Computed values

As2Se5Si (P63/mmc)
functional: r2SCAN+rVV10
ρ: 4.91 g/cm³
E_hull (compound itself excluded from the hull): 126 meV per atom
cohesive energy Ec: 3.20 eV atom⁻¹
density of states at the Fermi level: 0.10 per eV per atom

La13O42OsTi10 (R3)
functional: r2SCAN+U
bulk modulus B0: 168 GPa